{"formula": "GaNb6Sb", "sg": "Pm-3", "xc": "DFT-r2SCAN", "reflectance trough wavelength [nm]": 520, "minimum reflectance of the dip [%]": 53}
{"formula": "NbTa2Ti", "sg": "F-43m", "xc": "DFT-r2SCAN", "reflectance trough wavelength [nm]": 550, "minimum reflectance of the dip [%]": 44}
{"formula": "Ca2Pd3CuSn4", "sg": "P-4m2", "xc": "DFT-r2SCAN", "reflectance trough wavelength [nm]": 420, "minimum reflectance of the dip [%]": 29}
{"formula": "Zr2NiP", "sg": "Amm2", "xc": "DFT-r2SCAN", "reflectance trough wavelength [nm]": 700, "minimum reflectance of the dip [%]": 49}
{"formula": "Ba2Pt", "sg": "P-3m1", "xc": "r2SCAN+rVV10", "reflectance trough wavelength [nm]": 420, "minimum reflectance of the dip [%]": 16}
{"formula": "As2Ni3Y", "sg": "P-3m1", "xc": "DFT-r2SCAN", "reflectance trough wavelength [nm]": 690, "minimum reflectance of the dip [%]": 40}
{"formula": "AgAuZn", "sg": "P-6m2", "xc": "DFT-r2SCAN", "reflectance trough wavelength [nm]": 700, "minimum reflectance of the dip [%]": 78}
{"formula": "NiIn3", "sg": "Pnma", "xc": "DFT-r2SCAN", "reflectance trough wavelength [nm]": 520, "minimum reflectance of the dip [%]": 63}
{"formula": "N2Zr3", "sg": "R-3c", "xc": "DFT-r2SCAN", "reflectance trough wavelength [nm]": 530, "minimum reflectance of the dip [%]": 38}
{"formula": "Ga2Hf6Ru", "sg": "P-62m", "xc": "DFT-r2SCAN", "reflectance trough wavelength [nm]": 570, "minimum reflectance of the dip [%]": 46}
{"formula": "C4CuTi8", "sg": "C2/m", "xc": "DFT-r2SCAN", "reflectance trough wavelength [nm]": 500, "minimum reflectance of the dip [%]": 38}
{"formula": "Y2CoAu", "sg": "P4/mmm", "xc": "DFT-r2SCAN", "reflectance trough wavelength [nm]": 420, "minimum reflectance of the dip [%]": 38}